Computed values

Compound & System & Method & Remark & Base-10 logarithm of the uptake rate on Ru(0001) relative to SiO2 at 150 °C \\
\hline
Ru(0001) (clean) vs. a-SiO2 (4.1 OH nm⁻²) & initial uptake of tricarbonyl(trimethylenemethane)ruthenium after the inhibitor 2,2,6,6-tetramethyl-3,5-heptanedione (enol) (100 Pa; a full layer wherever it stays), P_prec = 10 Pa & transition-state theory on optB88-vdW//r2SCAN+rVV10 (no better than guessing on published processes) & r2SCAN+rVV10 missed its lab check on sticking probabilities; first steps on ideal surfaces, not a film's selectivity; one patch of a glass that a learned potential made; the reference surface relaxed to a lower form; the slab has a lower form; this approach missed its lab check on selectivity; uptake on Ru(0001) is rough; uptake on SiO2 is rough & -15.2 \\